DFT results

At the DFT-r2SCAN level, tetragonal AlZr5 [P4/mmm] shows a computed band gap of 0.0 eV.
At the DFT-r2SCAN level, tetragonal AsCu3Se4 [I-42m] shows a mean Bader charge (Cu) of 0.44 e, a mean Bader charge (As) of 0.56 e and a mean Bader charge (Se) of -0.47 e.
At the DFT-r2SCAN level, monoclinic BaH7Ta [P21] shows a mean electron effective mass of 1.00 electron masses.
At the DFT-r2SCAN level, orthorhombic Ag5La2Zn5 [Pmmm] shows a formation energy of -0.3 eV per atom.